Calculations on wurtzite Al₀.₈₃Sc₀.₁₇N alloyed with Gd at 12.5% of the cation sites (σ = 0, single SQS configuration, Al₃₄Sc₈Gd₆N₄₈) with LDA yield an ε_⊥^S (static, E ⊥ c) of 10.14 and a static relative permittivity ε_r along c at constant strain of 13.53.

Calculations on wurtzite GaN with Sr on 12.5% of the cation sites and Zr on 12.5% of the cation sites (stress-free, one quasi-random Ga36Sr6Zr6N48 cell) with LDA (remark: not checked against measurements) yield an ε_⊥^S (static, E ⊥ c) of 12.32 and a static relative permittivity ε_r along c at constant strain of 13.88.

With r²SCAN+rVV10, we obtain for Mg-Si co-doped wurtzite AlN with 8.33% Mg and 8.33% Si on the cation sites ((0001) growth plane, -1% biaxial strain, disorder represented by a single quasi-random Al₄₀Mg₄Si₄N₄₈ supercell) (remark: not checked against measurements) an ε_⊥^S (static, E ⊥ c) of 7.77 and a static relative permittivity ε_r along c at constant strain of 9.14.

Calculations on Ca-Zr co-doped wurtzite GaN with 8.33% Ca and 8.33% Zr on the cation sites ((0001) growth plane, +2% biaxial strain, disorder represented by a single quasi-random Ga₄₀Ca₄Zr₄N₄₈ supercell) with LDA (remark: not checked against measurements) yield an ε_⊥^S (static, E ⊥ c) of 11.45 and a static relative permittivity ε_r along c at constant strain of 13.62.

Calculations on wurtzite Al₀.₇₅Sc₀.₂₅N alloyed with Y at 8.33% of the cation sites ((0001) growth plane, 0% biaxial strain, disorder represented by a single quasi-random Al₃₂Sc₁₂Y₄N₄₈ supercell) with r2SCAN (remark: not checked against measurements) yield an ε_⊥^S (static, E ⊥ c) of 9.75 and a static relative permittivity ε_r along c at constant strain of 13.32.

With HSE06, we obtain for wurtzite AlN alloyed with Gd at 8.33% of the cation sites (σ = 0, single SQS configuration, Al₄₄Gd₄N₄₈) an ε_⊥^S (static, E ⊥ c) of 8.49 and a static relative permittivity ε_r along c at constant strain of 10.28.

With LDA, we obtain for Ga-La co-doped wurtzite AlN with 16.7% Ga and 16.7% La on the cation sites (σ = 0, single SQS configuration, Al₃₂Ga₈La₈N₄₈) an ε_⊥^S (static, E ⊥ c) of 12.40 and a static relative permittivity ε_r along c at constant strain of 14.24.

Calculations on wurtzite Al0.67Sc0.33N with Y on 8.33% of the cation sites (stress-free, one quasi-random Al28Sc16Y4N48 cell) with PBEsol yield an ε_⊥^S (static, E ⊥ c) of 10.66 and a static relative permittivity ε_r along c at constant strain of 15.07.

With r²SCAN+rVV10, we obtain for Zn-Hf co-doped wurtzite GaN with 8.33% Zn and 8.33% Hf on the cation sites (σ = 0, single SQS configuration, Ga₄₀Zn₄Hf₄N₄₈) (remark: not checked against measurements) an ε_⊥^S (static, E ⊥ c) of 10.12 and a static relative permittivity ε_r along c at constant strain of 12.41.

With r2SCAN, we obtain for wurtzite AlN with Ca on 12.5% of the cation sites and Hf on 12.5% of the cation sites (stress-free, one quasi-random Al36Ca6Hf6N48 cell) an ε_⊥^S (static, E ⊥ c) of 9.25 and a static relative permittivity ε_r along c at constant strain of 11.62.

With PBEsol, we obtain for In-Lu co-doped wurtzite AlN with 4.17% In and 4.17% Lu on the cation sites (σ = 0, single SQS configuration, Al₄₄In₂Lu₂N₄₈) an ε_⊥^S (static, E ⊥ c) of 8.65 and a static relative permittivity ε_r along c at constant strain of 10.34.

With HSE06, we obtain for wurtzite GaN with Zn on 4.17% of the cation sites and Ti on 4.17% of the cation sites (stress-free, one quasi-random Ga44Zn2Ti2N48 cell) (remark: not checked against measurements) an ε_⊥^S (static, E ⊥ c) of 9.66 and a static relative permittivity ε_r along c at constant strain of 10.90.